Simulation summary

| Formula | Case | Method | Remark | Result |
|---|---|---|---|---|
| amorphous phase of In-Ga-Zn-O with 1:2:1 cation stoichiometry | Ga atom (bonded to 4 O; 3.72 Å from the defect) at an O vacancy holding two H (charge +2; as one H on metal and a hydroxyl; the missing O was bonded to 1 In, 1 Ga and 1 Zn; nearest metals Zn at 1.9 Å, Ga at 2.1 Å, In at 2.9 Å, Ga at 3.3 Å and Ga at 3.3 Å) | r2SCAN | such values missed their lab check; a learned potential made the glass | ⁷¹Ga QCC (C_Q) -12.7 MHz; η_Q 0.64 |
| clean Si(111)(2×2), adatom–rest-atom model | surface Si atom (bonded to 3 Si, and to Cl of the adsorbate; 1.3 Å below the adsorbate-free surface's top heavy atom) beside reacted AlMe2Cl (split into CH3AlCl (on Si) and CH3 (on Si)), coverage 0.65 × 10¹⁴ cm⁻² | r²SCAN on r²SCAN+rVV10 geometries | the real surface's full reconstruction is left out; other products may be lower | atoms-in-molecules (AIM) charge on Si in the ground state 0.20 e; Bader charge on Si in the core-hole state, including the charge of the hole -0.70 e |